When C$_{2}$H$_{4}$ adsorbed on the clean m-HfO$_{2}$($\bar{1}$11) surface (molecular adsorbate, areal density 0.76 nm⁻²) is calculated with r2SCAN+rVV10, the substrate deformation energy E$_{def}$,sub is 0.08 eV, the adsorbate strain energy (distortion/interaction analysis) is 0.01 eV, the interaction energy between the distorted adsorbate and distorted surface is -0.75 eV, the non-local van der Waals contribution to the adsorption energy is -0.22 eV, the adsorption-induced change in zero-point energy is 0.06 eV and the top harmonic vibrational wavenumber of the adsorbate is 3223 1/cm. When acetic acid adsorbed on fluorinated monoclinic ZrO2(-111), with 18.0 F per nm² (coverage 0.75 per nm², intact) is calculated with r2SCAN+rVV10 (remark: the surface is metastable, as it has a lower form; a bond of the surface opens), the substrate deformation energy E$_{def}$,sub is 0.75 eV, the adsorbate strain energy (distortion/interaction analysis) is 0.17 eV, the interaction energy between the distorted adsorbate and distorted surface is -2.36 eV and the non-local van der Waals contribution to the adsorption energy is -0.28 eV. When MoCl5 adsorbed on bare Cu(111) (coverage 1.14 per nm², intact) is calculated with r2SCAN+rVV10, the substrate deformation energy E$_{def}$,sub is 0.14 eV, the adsorbate strain energy (distortion/interaction analysis) is 1.85 eV, the interaction energy between the distorted adsorbate and distorted surface is -5.81 eV, the non-local van der Waals contribution to the adsorption energy is -0.80 eV, the adsorption-induced change in zero-point energy is 0.00 eV and the top harmonic vibrational wavenumber of the adsorbate is 373 1/cm. We ran r2SCAN+rVV10 on Hf(NEtMe)4 adsorbed on bare β-Ga2O3(010) (coverage 0.49 per nm², intact) (remark: partly dissociated, with a bond stretched by over 18%; the surface is metastable, as it has a lower form; a bond of the surface opens) and found that its substrate deformation energy E$_{def}$,sub is 2.85 eV, its adsorbate strain energy (distortion/interaction analysis) is 4.78 eV, its interaction energy between the distorted adsorbate and distorted surface is -12.90 eV and its non-local van der Waals contribution to the adsorption energy is -1.27 eV. When NH$_{3}$ on a hydroxylated hexagonal La$_{2}$O$_{3}$(0001) slab with 10.0 surface OH per nm² (molecular adsorbate, areal density 0.83 nm⁻²) is calculated with r2SCAN+rVV10 (remark: one of several forms of this termination; the surface is metastable, as it has a lower form; a bond of the surface opens), the substrate deformation energy E$_{def}$,sub is 0.20 eV, the adsorbate strain energy (distortion/interaction analysis) is 0.01 eV, the interaction energy between the distorted adsorbate and distorted surface is -0.90 eV, the non-local van der Waals contribution to the adsorption energy is -0.15 eV, the adsorption-induced change in zero-point energy is 0.08 eV and the top harmonic vibrational wavenumber of the adsorbate is 3578 1/cm. We ran r2SCAN+rVV10 on I2 on the hydroxylated (0001) face of alpha-phase Al$_{2}$O$_{3}$ bearing 15.3 bridging OH nm⁻² (molecular adsorbate, areal density 0.73 nm⁻²) and found that its substrate deformation energy E$_{def}$,sub is 0.11 eV, its adsorbate strain energy (distortion/interaction analysis) is 0.03 eV, its interaction energy between the distorted adsorbate and distorted surface is -0.95 eV, its non-local van der Waals contribution to the adsorption energy is -0.22 eV, its adsorption-induced change in zero-point energy is 0.01 eV and its top harmonic vibrational wavenumber of the adsorbate is 192 1/cm. When Si(OEt)4 adsorbed on bare anatase TiO2(101) (molecular adsorbate, areal density 0.52 nm⁻²) is calculated with r2SCAN+rVV10 (remark: at best metastable, as a reacted form is lower in r2SCAN+rVV10), the substrate deformation energy E$_{def}$,sub is 0.38 eV, the adsorbate strain energy (distortion/interaction analysis) is 0.42 eV, the interaction energy between the distorted adsorbate and distorted surface is -2.55 eV and the non-local van der Waals contribution to the adsorption energy is -0.75 eV. We ran r2SCAN+rVV10 on InCl$_{3}$ on H-covered Ru(0001) (θ_H = 1 ML, fcc hollows) (molecular adsorbate, areal density 0.99 nm⁻²) and found that its substrate deformation energy E$_{def}$,sub is 0.09 eV, its adsorbate strain energy (distortion/interaction analysis) is 0.40 eV, its interaction energy between the distorted adsorbate and distorted surface is -1.55 eV, its non-local van der Waals contribution to the adsorption energy is -0.52 eV, its adsorption-induced change in zero-point energy is 0.01 eV and its top harmonic vibrational wavenumber of the adsorbate is 339 1/cm. When TiCl4 adsorbed on Si0.5Ge0.5(100), with OH on each dimer's Si and H on its Ge, on alternate sides of the row (coverage 0.82 per nm², intact) is calculated with r2SCAN+rVV10 (remark: one random arrangement of the alloy), the substrate deformation energy E$_{def}$,sub is 0.14 eV, the adsorbate strain energy (distortion/interaction analysis) is 0.46 eV, the interaction energy between the distorted adsorbate and distorted surface is -1.49 eV, the non-local van der Waals contribution to the adsorption energy is -0.38 eV, the adsorption-induced change in zero-point energy is 0.02 eV and the top harmonic vibrational wavenumber of the adsorbate is 462 1/cm. When SiF2 adsorbed on bare W(110) (coverage 0.88 per nm², intact) is calculated with r2SCAN+rVV10, the substrate deformation energy E$_{def}$,sub is 0.15 eV, the adsorbate strain energy (distortion/interaction analysis) is 0.13 eV, the interaction energy between the distorted adsorbate and distorted surface is -3.32 eV, the non-local van der Waals contribution to the adsorption energy is -0.28 eV, the adsorption-induced change in zero-point energy is 0.05 eV and the top harmonic vibrational wavenumber of the adsorbate is 887 1/cm. We ran r2SCAN+rVV10 on EtOH adsorbed on amorphous InGaZnO4 with 6.9 OH per nm² (molecular adsorbate, areal density 0.86 nm⁻²) (remark: one small patch, and a learned potential made the glass; the surface is metastable, as it has a lower form) and found that its substrate deformation energy E$_{def}$,sub is 0.42 eV, its adsorbate strain energy (distortion/interaction analysis) is 0.05 eV, its interaction energy between the distorted adsorbate and distorted surface is -1.63 eV and its non-local van der Waals contribution to the adsorption energy is -0.37 eV. We ran r2SCAN+rVV10 on SiH3(NEt2) adsorbed on bare RuAl(110) (coverage 1.00 per nm², intact) (remark: at best metastable, as a reacted form is lower in r2SCAN+rVV10) and found that its substrate deformation energy E$_{def}$,sub is 0.02 eV, its adsorbate strain energy (distortion/interaction analysis) is 0.18 eV, its interaction energy between the distorted adsorbate and distorted surface is -1.07 eV and its non-local van der Waals contribution to the adsorption energy is -0.49 eV. We ran r2SCAN+rVV10 on MeSH adsorbed on amorphous Si3N4 with 4.3 NH2 and 4.3 NH per nm² (molecular adsorbate, areal density 0.86 nm⁻²) (remark: one small patch, and a learned potential made the glass; the surface is metastable, as it has a lower form) and found that its substrate deformation energy E$_{def}$,sub is 0.03 eV, its adsorbate strain energy (distortion/interaction analysis) is 0.02 eV, its interaction energy between the distorted adsorbate and distorted surface is -0.66 eV, its non-local van der Waals contribution to the adsorption energy is -0.24 eV, its adsorption-induced change in zero-point energy is 0.03 eV and its top harmonic vibrational wavenumber of the adsorbate is 3131 1/cm. We ran r2SCAN+rVV10 on HCl adsorbed on hydroxylated α-cristobalite SiO$_{2}$(101) with 4.9 single Si–OH groups per nm² (molecular adsorbate, areal density 0.61 nm⁻²) and found that its substrate deformation energy E$_{def}$,sub is 0.20 eV, its adsorbate strain energy (distortion/interaction analysis) is 0.06 eV, its interaction energy between the distorted adsorbate and distorted surface is -0.69 eV, its non-local van der Waals contribution to the adsorption energy is -0.08 eV, its adsorption-induced change in zero-point energy is 0.06 eV and its top harmonic vibrational wavenumber of the adsorbate is 2118 1/cm. When TiCl$_{4}$ adsorbed on the clean Mo(110) surface (molecular adsorbate, areal density 0.89 nm⁻²) is calculated with r2SCAN+rVV10 (remark: partly dissociated, with a bond stretched by over 18%; at best metastable, as a reacted form is lower in r2SCAN+rVV10), the substrate deformation energy E$_{def}$,sub is 0.34 eV, the adsorbate strain energy (distortion/interaction analysis) is 3.93 eV, the interaction energy between the distorted adsorbate and distorted surface is -8.23 eV, the non-local van der Waals contribution to the adsorption energy is -0.77 eV, the adsorption-induced change in zero-point energy is 0.00 eV and the top harmonic vibrational wavenumber of the adsorbate is 338 1/cm. When NMe3 adsorbed on Si(100)-(2×1), with one OH and one H on each dimer, and every OH on the same side of the row (molecular adsorbate, areal density 0.85 nm⁻²) is calculated with r2SCAN+rVV10, the substrate deformation energy E$_{def}$,sub is 0.26 eV, the adsorbate strain energy (distortion/interaction analysis) is 0.01 eV, the interaction energy between the distorted adsorbate and distorted surface is -1.02 eV and the non-local van der Waals contribution to the adsorption energy is -0.23 eV. We ran r2SCAN+rVV10 on AlMe3 adsorbed on bare wurtzite ZnO(10-10) (molecular adsorbate, areal density 0.75 nm⁻²) (remark: at best metastable, as a reacted form is lower in r2SCAN+rVV10) and found that its substrate deformation energy E$_{def}$,sub is 0.68 eV, its adsorbate strain energy (distortion/interaction analysis) is 1.40 eV, its interaction energy between the distorted adsorbate and distorted surface is -4.57 eV and its non-local van der Waals contribution to the adsorption energy is -0.38 eV. When HBr adsorbed on a bare GaAs(110) slab (molecular adsorbate, areal density 0.74 nm⁻²) is calculated with r2SCAN+rVV10 (remark: at best metastable, as a reacted form is lower in r2SCAN+rVV10), the substrate deformation energy E$_{def}$,sub is 0.03 eV, the adsorbate strain energy (distortion/interaction analysis) is 0.00 eV, the interaction energy between the distorted adsorbate and distorted surface is -0.42 eV, the non-local van der Waals contribution to the adsorption energy is -0.15 eV, the adsorption-induced change in zero-point energy is 0.03 eV and the top harmonic vibrational wavenumber of the adsorbate is 2546 1/cm. When 1,3-dimethylimidazol-2-ylidene adsorbed on bare θ-TaN(0001), ending in Ta (molecular adsorbate, areal density 1.12 nm⁻²) is calculated with r2SCAN+rVV10 (remark: the surface is metastable, as it has a lower form), the substrate deformation energy E$_{def}$,sub is 0.17 eV, the adsorbate strain energy (distortion/interaction analysis) is 4.73 eV, the interaction energy between the distorted adsorbate and distorted surface is -10.16 eV and the non-local van der Waals contribution to the adsorption energy is -0.76 eV. When H$_{2}$O on a fluorinated bixbyite In$_{2}$O$_{3}$(111) slab with 3.4 F in bridging sites per nm² (molecular adsorbate, areal density 0.56 nm⁻²) is calculated with r2SCAN+rVV10, the substrate deformation energy E$_{def}$,sub is 0.16 eV, the adsorbate strain energy (distortion/interaction analysis) is 0.05 eV, the interaction energy between the distorted adsorbate and distorted surface is -1.44 eV, the non-local van der Waals contribution to the adsorption energy is -0.12 eV, the adsorption-induced change in zero-point energy is 0.11 eV and the top harmonic vibrational wavenumber of the adsorbate is 3781 1/cm. When Ti(OiPr)4 adsorbed on bare bixbyite Y2O3(111) (molecular adsorbate, areal density 0.52 nm⁻²) is calculated with r2SCAN+rVV10, the substrate deformation energy E$_{def}$,sub is 0.37 eV, the adsorbate strain energy (distortion/interaction analysis) is 1.16 eV, the interaction energy between the distorted adsorbate and distorted surface is -5.28 eV and the non-local van der Waals contribution to the adsorption energy is -0.98 eV. We ran r2SCAN+rVV10 on SiH2(NEt2)2 adsorbed on bare Ge(100), with buckled dimers (p(2×2)) (molecular adsorbate, areal density 0.39 nm⁻²) and found that its substrate deformation energy E$_{def}$,sub is 0.29 eV, its adsorbate strain energy (distortion/interaction analysis) is 0.50 eV, its interaction energy between the distorted adsorbate and distorted surface is -2.33 eV and its non-local van der Waals contribution to the adsorption energy is -0.68 eV. When (benzene)(1,3-cyclohexadiene)ruthenium adsorbed on Co(0001), with a full layer of H in fcc hollows (molecular adsorbate, areal density 1.19 nm⁻²) is calculated with r2SCAN+rVV10, the substrate deformation energy E$_{def}$,sub is 0.00 eV, the adsorbate strain energy (distortion/interaction analysis) is 0.01 eV, the interaction energy between the distorted adsorbate and distorted surface is -0.63 eV and the non-local van der Waals contribution to the adsorption energy is -0.56 eV. We ran r2SCAN+rVV10 on MeCHO adsorbed on bare RuO2(110) (molecular adsorbate, areal density 0.85 nm⁻²) (remark: the slab's magnetism is unchecked; the slab's magnetism is probably much exaggerated) and found that its substrate deformation energy E$_{def}$,sub is 0.78 eV, its adsorbate strain energy (distortion/interaction analysis) is 2.16 eV, its interaction energy between the distorted adsorbate and distorted surface is -4.77 eV and its non-local van der Waals contribution to the adsorption energy is -0.31 eV. When ZrCl$_{4}$ at the OH-terminated 4H-SiC(0001) surface, one OH per topmost Si (molecular adsorbate, areal density 1.02 nm⁻²) is calculated with r2SCAN+rVV10 (remark: an idealized termination), the substrate deformation energy E$_{def}$,sub is 0.02 eV, the adsorbate strain energy (distortion/interaction analysis) is 0.02 eV, the interaction energy between the distorted adsorbate and distorted surface is -0.49 eV, the non-local van der Waals contribution to the adsorption energy is -0.32 eV, the adsorption-induced change in zero-point energy is 0.01 eV and the top harmonic vibrational wavenumber of the adsorbate is 423 1/cm. When tBuCOOH adsorbed on amorphous Si2N2O with 1.7 NH2, 3.4 OH and 3.4 NH per nm² (molecular adsorbate, areal density 0.85 nm⁻²) is calculated with r2SCAN+rVV10 (remark: one small patch, and a learned potential made the glass; the surface is metastable, as it has a lower form), the substrate deformation energy E$_{def}$,sub is 0.14 eV, the adsorbate strain energy (distortion/interaction analysis) is 0.14 eV, the interaction energy between the distorted adsorbate and distorted surface is -1.43 eV and the non-local van der Waals contribution to the adsorption energy is -0.34 eV. When benzotriazole adsorbed on bare C54-TiSi2(001) (molecular adsorbate, areal density 0.64 nm⁻²) is calculated with r2SCAN+rVV10 (remark: the thin slab distorts; the surface is metastable, as it has a lower form), the substrate deformation energy E$_{def}$,sub is 0.20 eV, the adsorbate strain energy (distortion/interaction analysis) is 1.28 eV, the interaction energy between the distorted adsorbate and distorted surface is -3.82 eV and the non-local van der Waals contribution to the adsorption energy is -0.54 eV. We ran r2SCAN+rVV10 on OH adsorbed on the clean Ta(110) surface (molecular adsorbate, areal density 0.81 nm⁻²) (remark: at best metastable, as a reacted form is lower in r2SCAN+rVV10) and found that its substrate deformation energy E$_{def}$,sub is 0.09 eV, its adsorbate strain energy (distortion/interaction analysis) is 0.01 eV, its interaction energy between the distorted adsorbate and distorted surface is -5.40 eV, its non-local van der Waals contribution to the adsorption energy is -0.14 eV, its adsorption-induced change in zero-point energy is 0.14 eV and its top harmonic vibrational wavenumber of the adsorbate is 3759 1/cm. We ran r2SCAN+rVV10 on hexafluorobutadiene adsorbed on bare Ir(111) (coverage 0.98 per nm², intact) and found that its substrate deformation energy E$_{def}$,sub is 0.21 eV, its adsorbate strain energy (distortion/interaction analysis) is 7.00 eV, its interaction energy between the distorted adsorbate and distorted surface is -10.76 eV and its non-local van der Waals contribution to the adsorption energy is -0.78 eV. When HfI$_{4}$ on O-terminated TiN(111), with 1 ML O in the next-layer N sites and 1/3 of the O atoms capped by H (molecular adsorbate, areal density 1.08 nm⁻²) is calculated with r2SCAN+rVV10 (remark: an idealized termination), the substrate deformation energy E$_{def}$,sub is 0.86 eV, the adsorbate strain energy (distortion/interaction analysis) is 2.62 eV, the interaction energy between the distorted adsorbate and distorted surface is -4.89 eV, the non-local van der Waals contribution to the adsorption energy is -0.82 eV, the adsorption-induced change in zero-point energy is 0.02 eV and the top harmonic vibrational wavenumber of the adsorbate is 178 1/cm.